First-principles data

r2SCAN meta-GGA gives IrPdCuGa (F-43m) a mean Bader charge (Ir) of -0.75 e, a mean Bader charge (Pd) of -0.31 e, a mean Bader charge (Cu) of 0.30 e and a mean Bader charge (Ga) of 0.76 e.

r2SCAN meta-GGA predicts that Zn2AgMg5 (I4/mcm) has a mean Bader charge (Mg) of 1.42 e, a mean Bader charge (Ag) of -2.96 e and a mean Bader charge (Zn) of -2.07 e.

r²SCAN+U predicts that TaCrO5 (Pnma) has an electrons per atom (filled shells, Cr 3d) of 3.9, a band centre from the Fermi level (filled shells, Cr 3d) of -5.04 eV, an electrons per atom (filled shells, Ta 5d) of 2.3, a band centre from the Fermi level (filled shells, Ta 5d) of -5.40 eV, an electrons per atom (filled shells, O 2p) of 4.8 and a band centre from the Fermi level (filled shells, O 2p) of -4.18 eV.

r²SCAN+U predicts that MnFr2F5 (P4/mmm) has an electrons per atom (filled shells, Mn 3d) of 4.8, a band centre from the valence band top (filled shells, Mn 3d) of -3.31 eV, an electrons per atom (filled shells, F 2p) of 5.7 and a band centre from the valence band top (filled shells, F 2p) of -3.20 eV.

r²SCAN+U+rVV10 gives TiTl2KBr6 (P-1) an energy above hull of 19 meV/atom, a density of 4.88 g/cm³ and a formation energy with spin-orbit coupling of -1.299 eV/atom.

r2SCAN meta-GGA gives AlCo8 (I4/mmm) a volume of 11.1 Å³ per atom.

r2SCAN meta-GGA gives CeLa4N5 (I4) a field gradient Vzz (La) of 6.55 ×10²¹ V/m², a field gradient's asymmetry (La) of 0.55, a quadrupole coupling size (La) of 32.6 MHz and a highest NQR line (La) of 6.77 MHz.

r2SCAN meta-GGA gives Y3CSe (C2/c) a magnetisation of 0.018 T and a spin polarisation at Fermi level of 4 %.